Simulation summary

rVV10 predicts that the point defect Va_C^0 in HgC4N2H4Br2 [No. 12] (supercell size: 26 atoms) (remark: doubtful: the cell's symmetry or starting geometry may have kept it from a lower structure) has a total magnetic moment per cell of 2 Bohr magnetons. r²SCAN gives a (100)-oriented surface of SrInP [No. 129] (film thickness 8.6 Å) a DOS within ~0.2 eV of E_F of 0.312 states/eV per atom. GGA-PBEsol predicts that a (11-20)-oriented surface of TaSnSe2 [No. 187] (film thickness 6.8 Å) has a WF of 4.36 eV. r2SCAN+rVV10 gives a neutral Nb-on-Ta antisite in TaNbW6 [P4/mmm] (32-atom cell) a DOS within ~0.4 eV of E_F of 0.386 states/eV per atom. SCAN+rVV10 gives Sn4PtS3Se7 [Cm] (remark: doubtful: differences from other cells or methods may come from unequal k-meshes, smearings or other settings) a m_e* of 0.66 m₀. CAM-B3LYP gives the point defect Co_Zn in ZnWO4 [No. 13] (1/8 substitution) a calculated largest E_g near the Fermi energy of 7.046 eV, a calculated energy separation between the highest filled and lowest empty states of 7.046 eV, a total magnetic moment per cell of 3 Bohr magnetons and a maximum atom-resolved spin moment of 2.705 Bohr magnetons. GGA-PBEsol gives a (100)-oriented surface of NiCu [No. 62] (film thickness 3.5 Å) a surface energy of 2.22 J/m^2. PBEsol+DMFT gives La2Fe2In [No. 127] a maximum long-time d-shell magnetic moment in the paramagnetic phase of 1.906 Bohr magnetons and a max. d-shell μ_inst of 2.413 Bohr magnetons. GGA-PBEsol gives Ru8PbB9 [No. 160] (well-separated dopants) (remark: doubtful: the cell, or its vacuum, may be too small for this result) an E_int of the pair (< 0 for attraction) of -0.494 eV. rVV10 gives the point defect Va_S^0 (site 5 of 7) in Ta2W2S7Te [No. 156] (36-site supercell, all Δμ = 0 relative to the elemental phases) an E_form of 2.95 eV. PBEsol+SOC predicts that a (110)-oriented surface of CoNiSi [No. 62] (film thickness 4.4 Å) (remark: doubtful: it includes the strain energy of another functional's geometry) has a surface energy of 2.47 J/m^2. LDA predicts that Ta3Te2Se4 [No. 8] has a DOS within ~0.4 eV of E_F of 0.387 states/eV per atom. DD-RSH-CAM predicts that BaGa2O4 [No. 227] has a calculated VBM–CBM gap of 4.19 eV. HSE gives the (001) surface of Zr5C4N [Immm] (16.4 Å film) (remark: doubtful: it includes the strain energy of another functional's geometry) a surface energy of 3.58 J/m^2. GGA-PBEsol gives the (010) surface of Ba3MgGe2 [Ibam] (7.7 Å film) a surface energy of 0.43 J/m^2. r²SCAN predicts that the point defect Cl_I in ThPbI6 [No. 163] (1/24 substitution) has a cell length a of 7.725 Å, a unit-cell parameter c of 14.22 Å, an average bond length at the dopant site (2 nearest neighbors) of 2.881 Å and a volumetric strain based on volume per atom of -0.954 %. PBEsol+U predicts that a (001)-oriented surface of SrV2O6 [No. 15] (film thickness 11.2 Å) has an EA of 3.41 eV. r²SCAN gives the point defect Ir_W in WAl12 [No. 204] (1/4 substitution) (remark: doubtful) an energy of substitution of -1.86 eV. GGA-PBEsol predicts that La2CoGe2 [No. 12] has a DOS within ~0.4 eV of E_F of 0.835 states/eV per atom. HSE06+D3 gives an isolated sheet of Sc2CF2 [No. 164] (4-layer stack) an EA of 3.49 eV. HSEsol predicts that a (010)-oriented surface of Ca2SnSe4 [No. 55] (film thickness 11.7 Å) has an EA of 4.34 eV. GGA-PBEsol gives B incorporated on the Zn sublattice in BeTe2Zn [#122] (sublattice concentration 1/8) an energy of substitution of 3.33 eV. GGA-PBEsol predicts that SnGeSeTe [No. 160] has a volume of 26.2 A^3/atom. GGA-PBEsol predicts that a (101)-oriented surface of LaIn6 [No. 125] (film thickness 7.8 Å) (remark: doubtful) has a DOS within ~0.2 eV of E_F of 0.460 states/eV per atom. GGA-PBEsol predicts that a (10-10)-oriented surface of Sc2S [No. 194] (film thickness 11.9 Å) has a WF of 3.02 eV. optPBE-vdW predicts that LaRu2GeSi [No. 107] (remark: doubtful: it includes the strain energy of another functional's geometry) has a heat of formation of -0.74 eV atom⁻¹. r2SCAN+D3(BJ) predicts that Sr2OPo [P4/nmm] (remark: doubtful: it includes the strain energy of another functional's geometry) has a heat of formation of -2.44 eV atom⁻¹. GGA-PBEsol gives K2Cd2F2BrCl3 [Pm] a heat of formation of -1.79 eV atom⁻¹. GGA-PBEsol predicts that the point defect Va_Ag^0 (2-fold site) in Ag3SbF12 [No. 2] (32-site supercell, all Δμ = 0 relative to the elemental phases) has an E_form of 2.90 eV. r²SCAN predicts that the point defect Sc_Ir^0 in ScTiIrCo [No. 216] (32-site supercell, all Δμ = 0 relative to the elemental phases) (remark: doubtful) has an E_form of 3.87 eV. HSE predicts that a (010) slab of InBi (≈8-Å-thick layer with the outermost In substituted by Ga, indices in the ordered crystal's lattice basis) has a calculated VBM–CBM gap of 0.00 eV. GGA-PBEsol gives the (11-20) surface of CoPtNiAl [R3m] (5.4 Å film) a WF of 4.70 eV.